DFT results

Zn3Ta (P4/mmm) | SevenNet-0 (machine-learned potential) (remark: doubtful: it relaxed to a cell whose proportions differ from the given one's by over 8%) | frequency of the lowest Γ-point optical mode (negative values denote imaginary frequencies) 72.67 1/cm
TiHfO (P3m1) | r2SCAN | DOS within ~0.2 eV of EF 0.275 states/eV per atom | average band velocity magnitude at EF 5.265 10⁵ m/s